Computed values

Within a learned potential, on a structure that the potential relaxed and DFT didn't, Sm2ScCoNiSi3 (Cmc2_1) is found to have a volume by a learned potential, on a structure that it relaxed and DFT didn't of 17.83 Å³ per atom, a formation energy by a learned potential, on a structure that it relaxed and DFT didn't of -0.744 eV per atom and an energy above rivals by a learned potential, on a structure that it relaxed and DFT didn't of 57 meV per atom. Within r2SCAN, Fe2Pd3CuAl6 (Immm) is found to have a bulk modulus of 150 GPa. SrLaCuN2 (I4mm) was studied in r2SCAN, where its volume equals 17.9 Å³ per atom. Within B3LYP, Ta3N3SeS2 (Pmmn) is found to have a calculated band gap of 1.77 eV. Within r2SCAN, La2MgGeO6 (R-3) is found to have an energy of formation of -3.13 eV per atom. ScMo(BO3)2 (C2/c) was studied in BEEF-vdW, where its density equals 4.15 g/cm³ and its energy above competing phases equals 66 meV/atom. Nb6C (C2/m) was studied in r2SCAN, where its volume equals 16.4 Å³ per atom. Within PBEsol+DMFT at 600 K, paramagnetic, BaLaV2O6 (P4/mmm) (double counting: following, bands: pbesol, kelvin: 600) is found to have a paramagnet's gap by DMFT of 0.0 eV, a mass enhancement by DMFT of 2.52, an electronic heat capacity coefficient γ by DMFT, per formula unit of 33.6 mJ/(mol K²), a paramagnet's largest lasting local moment along one axis by DMFT of 1.00 μB and a largest instantaneous local moment along one axis by DMFT of 1.77 μB.